DFT results

When rhombohedral TmOF is calculated with DFT-PBEsol, the volume is 12 Å³ per atom.